Simulation summary

formula  system  functional  remark  wave number (harmonic) [cm-1]
(101) surface of α-cristobalite SiO2 with 4.9 Q³ silanols/nm²  gain peak (mostly the symmetric C-H stretch of CH3 bonded to N) in the infrared difference spectrum (after less before, reacting groups only, field normal to the surface, 20 cm-1 line width) of the step Mg-O-H* + Hf(NMe2)4 → Mg-O-Hf(NMe2)3* + HNMe2 (earlier: MgCp2 binds at O-H and loses Cp as CpH, then H2O replaces the grafted group's Cp with OH, releasing CpH), 1.6 nm² cell  r²SCAN+rVV10  such values missed their lab check in r2SCAN+rVV10; other bonds also changed, which the equation doesn't show; the product may have lower forms  2936